Relaxed structures from a DFT study of the aqueous oxidation of the Si-Ge bond of Si(GeH3)3-GeH3 (a cluster model of SiGe) by H2O2 with HF; 3 further explicit waters, its parts already together, one-step oxidation

They can include metastable forms and fragments. Learned potentials proposed many of the starting structures.

The reactants' complex (1 F, 4 Ge, 21 H, 5 O and 1 Si atoms, singlet), relaxed in B3LYP-D4 in a continuum of water:
32
pbc="F F F"
Ge -0.132 -1.62 -2.934
Si 0.792 -1.753 -0.732
Ge -0.967 -2.28 0.799
Ge 2.422 -3.502 -0.672
Ge 1.848 0.324 -0.198
O -1.844 2.856 2.242
O -1.886 1.502 1.754
F -1.169 3.446 -1.8
O -0.054 4.068 0.642
O -2.182 1.445 -0.926
O 0.068 0.407 3.217
H -0.715 -2.982 -3.365
H -1.273 -0.579 -2.996
H 0.942 -1.207 -3.963
H -2.036 -1.17 0.844
H -0.416 -2.481 2.229
H -1.656 -3.594 0.372
H 1.779 -4.861 -1.022
H 3.555 -3.23 -1.685
H 3.051 -3.616 0.733
H 0.866 1.502 -0.325
H 2.401 0.312 1.245
H 3.035 0.577 -1.152
H -1.147 1.053 2.256
H -1.176 3.296 1.641
H -1.596 2.579 -1.452
H 0.776 3.567 0.683
H -0.376 3.928 -0.274
H -2.016 1.413 0.054
H -1.769 0.648 -1.299
H 0.935 0.502 2.791
H -0.058 -0.553 3.293

The products' complex (1 F, 4 Ge, 21 H, 5 O and 1 Si atoms, singlet), relaxed in B3LYP-D4 in a continuum of water:
32
pbc="F F F"
Ge -3.215 0.462 -0.111
Si -1.269 -0.455 -1.162
Ge -0.844 -2.644 -0.271
Ge -1.652 -0.652 -3.524
Ge 1.7 0.652 -1.573
O -0.25 2.012 1.414
O 0.012 0.567 -0.855
F 1.797 3.071 1.977
O -0.412 -0.22 2.869
O 3.558 1.014 1.768
O 1.941 -1.202 1.901
H -3.142 0.35 1.425
H -3.407 1.948 -0.48
H -4.461 -0.318 -0.585
H -1.159 -2.729 1.238
H -1.715 -3.697 -0.992
H 0.637 -3.039 -0.466
H -0.523 -1.433 -4.231
H -1.764 0.733 -4.197
H -2.973 -1.413 -3.765
H 1.504 0.663 -3.096
H 2.261 1.963 -1.019
H 2.451 -0.593 -1.084
H -0.366 1.229 2.026
H -0.145 1.583 0.526
H 0.873 2.602 1.721
H -1.133 -0.753 2.499
H 0.418 -0.64 2.523
H 2.969 1.799 1.828
H 3.953 1.07 0.884
H 2.532 -0.412 1.821
H 1.825 -1.517 0.991
